Q: What does HSE06 hybrid DFT give for Mg4O16Te3W in C2?
A: The mean atomic volume is 11 Å³/atom.

Q: What does N12 give for LaMg2O6Ta in R-3 (+1% [11-20] uniaxial strain)?
A: The mean atomic volume is 13 Å³/atom.

Q: What does HISS give for InPd5Zr4 in P4/mmm?
A: The mean atomic volume is 18 Å³/atom.

Task: estimate the PET-OMat-S (machine-learned potential) result for In4PbPd6Sn in C2/m (+1% (100) biaxial strain, out-of-plane dimension fixed).
Answer: energy relative to the unstrained structure 2.314 meV/atom and average in-plane stress (tensile positive) 1.907 GPa